Calculated properties

rev-vdW-DF2//r2SCAN+rVV10 predicts that the reaction Mo(C6H6)2 → C12H11Mo* + H* (by C-H scission) on bare tungsten(110) (A = 1.13 nm² per cell) (remark: r2SCAN+rVV10 missed its lab check on barriers; crowded by its periodic images; the adsorbed molecule has a nearly broken bond) has an activation energy Ea referenced to the adsorbed state of 1.35 eV.
r2SCAN+rVV10//rev-vdW-DF2 gives the reaction Ir(cyclo[CH2CHCHCHCHCH])(MeCp)* → Ir(MeCp)* + cyclo[CH2CHCHCHCHCH]* on Ir(211) (remark: the same calculation in rev-vdW-DF2 missed its lab check; a pose with a barely broken bond is lower; an earlier saddle may be higher; the top lies below the separated reactants or products) an intrinsic activation energy of the surface step, from the adsorbed reactant of -0.07 eV.
r2SCAN+rVV10 predicts that initially clean bixbyite In2O3(111) after adsorption of 10.1 HF/nm² (surface area of 1.78 nm² per cell) (remark: a rebuilt layer, which a real surface needn't reach) has a mean atoms-in-molecules (AIM) charge by Bader partitioning for added H with O coordination number 1 of 0.64 e and a r(H-O), average bond length for added H atoms bonded to 1 O of 0.982 angstrom.
rev-vdW-DF2//r2SCAN+rVV10 gives the reaction Ge2H6(g) → Ge2H5* + H* (dissociative adsorption) at the two atoms of one dimer (bare Si and bare Si) on otherwise hydrogen-covered silicon (001)-(2×1) surface (A = 2.36 nm² per surface cell) (remark: r2SCAN+rVV10 missed its lab check on barriers) an Ea (relative to the adsorbed state) of 0.24 eV, an ETS relative to separated reactants of -0.23 eV, a reverse barrier of 2.23 eV and a maximum uphill energy along the reaction pathway, from any state to any later one of 0.24 eV.
vdW-DF2 gives Ru(acac)3 adsorbed on bare Mo(110) (coverage 0.65 per nm², intact) (remark: partly dissociated, with a bond stretched by over 18%; at best metastable, as a reacted form is lower in r2SCAN+rVV10) a shortest bond from adsorbate Ru to surface Mo of 2.71 angstrom.
transition-state theory on r2SCAN+rVV10 predicts that a single Cu adatom on Cu(100) with a 3:1 Cu:Si mixed surface layer (remark: not checked against measurements; the added element's arrangement is assumed) has a per-path rate constant for hopping in the lowest-barrier direction at 25 °C of 0.025 s⁻¹, a per-path rate constant for hopping in the lowest-barrier direction at 100 °C of 18 s⁻¹, a per-path rate constant for hopping in the lowest-barrier direction at 250 °C of 33000 s⁻¹ and a per-path rate constant for hopping in the lowest-barrier direction at 400 °C of 2.2e+06 s⁻¹.
HSE06 on r2SCAN geometries gives an In atom (bonded to 5 O; 3.86 Å from the defect) at an O vacancy (charge 0; the missing O was bonded to 1 In, 1 Ga and 1 Zn; nearest metals Zn at 1.6 Å, Ga at 1.9 Å, In at 1.9 Å, Ga at 2.6 Å and Ga at 3.0 Å) in amorphous InGaZnO4 (remark: such values missed their lab check, which had only other elements; a learned potential made the glass) a ¹¹⁵In nuclear quadrupole coupling constant (C_Q) of 369 MHz.
r2SCAN+rVV10 predicts that a top Hf atom (originally bonded to 6 F) carrying 3 acac (the surface has 3 F fewer) on HfF4 (100) surface (surface area of 1.52 nm² per cell) (remark: a state may be metastable) has a Bader atomic charge of Hf of 2.90 e, a total ligand charge from Bader analysis of -1.78 e, a Hf atom outward displacement of 0.37 angstrom, a shortest bond length between the Hf atom and the surface of 2.10 angstrom and a number of bonds anchoring the hafnium atom to the surface that remain of 4.
r2SCAN+rVV10 predicts that the etch step (*O)2SiF2 + HF(g) + NH3(g) → (*O)SiF3 + *OH + NH3(g) (HF breaking the Si-O back bond, with NH3 as the proton's relay) on SiO2 (amorphous, F coverage 4.1 nm⁻²) (central Si with r(Si–F) = 1.56, 1.58 Å and r(Si–O) = 1.60, 1.61 Å before reaction, scissile bond 1.61 Å, A_cell = 1.45 nm²) (remark: this method missed its lab check on barriers; a barrierless path may exist; a higher saddle may lie on the way; one patch of a glass that a learned potential made; one site of one small amorphous model; the saddle covers only a later part of the step; the saddle covers only part of the step; the surface is metastable, as it has a lower form) has an Ea,rev (from adsorbed products) of 0.06 eV.
PBEsol on r2SCAN geometries gives La migration by the vacancy mechanism in Al3Sc in Pm-3m (on Al's site, paired with a vacancy of Al) (remark: not checked against measurements; activation energies built on it missed their lab check) a migration barrier in all three dimensions of 2.25 eV and a peak energy of the highest impurity–vacancy exchange step, measured from the most strongly bound impurity–vacancy pair of 2.28 eV.
scalar-relativistic r2SCAN predicts that a neutral B atom interacting with a neutral Cu atom in vacuum (lowest electronic state found, positive when Cu carries the partial positive charge) has a μ(R = 0.8 Å) of -0.01 D, a μ(R = 0.9 Å) of 0.11 D, a μ(R = 1 Å) of 0.30 D, a μ(R = 1.1 Å) of 0.55 D, a μ(R = 1.2 Å) of 0.83 D and a μ(R = 1.3 Å) of 1.11 D.
r2SCAN+rVV10 predicts that the reaction SiCl2(g) + H* → SiHCl2* (insertion in a surface bond) at a surface Sn atom next to Ge on H-covered Ge(001)-2×1 (A = 2.56 nm² per surface cell) has a change in activation energy on including ZPE, with the adsorbed state as the initial state of -0.02 eV, a ZPE(TS) − ZPE(separated reactants) of 0.02 eV, a zero-point energy correction to the adsorption energy before reaction of 0.04 eV and a ZPE contribution to the overall reaction energy, from the separated reactants to the product of 0.10 eV.
rev-vdW-DF2 gives Ru(PF3)2_ads on ruthenium (0001) a shortest bond between an Ru atom of the adsorbate and an Ru atom of the surface of 2.40 angstrom, a shortest P–Ru bond length between adsorbate and surface of 2.17 angstrom, a d_Ru–P of the adsorbed species of 2.21 angstrom, a longest F–P bond in the adsorbed species of 1.66 angstrom and a d_Ru–F of the adsorbed species of 2.37 angstrom.
HSE06-D3(BJ)//r2SCAN+rVV10 predicts that the etch step (*N)3SiF + HF(g) + NH3(g) → (*N)2SiF2 + *NH + NH3(g) (HF breaking the Si-N back bond, with NH3 as the proton's relay) on amorphous Si3N4 surface terminated with 4.3 NH2 and 4.3 NH per nm² (1.16 nm² slab cell, reaction at the Si with starting bonds of 1.61 Å to F and 1.74, 1.74 and 1.75 Å to N, of which the 1.74 Å one is cleaved) (remark: its edge-sharing tetrahedra may be unusually reactive; one patch of a glass that a learned potential made; one site of one small amorphous model; the surface is metastable, as it has a lower form) has a computed E_LUMO − E_HOMO of the reacted thin slab (surface states counted, any gas product removed) of 4.72 eV, a top of the slab's occupied states relative to vacuum at the end of the step, with any evolved gas removed of -5.54 eV and a vacuum-referenced energy of the slab's lowest unoccupied state after reaction and desorption of any volatile product of -0.82 eV.
B2GP-PLYP-D3(BJ)//ωB97X-D3(BJ) gives the gas-phase electron-impact dissociative ionization HOCH2CH2OH + e⁻ → H⁺ + HOCHCH2OH + 2e⁻ (parent molecule: ethylene glycol) (remark: this method's mean absolute error is over its lab check's limit) a 0 K thermochemical limit for the reaction of 17.48 eV.
harmonic transition-state theory on optB88-vdW//rev-vdW-DF2 gives the reaction Ti(CH3)2(Cp)* → Ti(CH3)2* + (Cp)* on Si-terminated C54-TiSi2(111) (remark: the same calculation in rev-vdW-DF2 missed its lab check on barriers; the surface itself rearranges; the path may rise further; only an estimate, as no saddle converged) a log10 kb (s⁻¹ per site, unit coverages) at 300 °C of 5.6.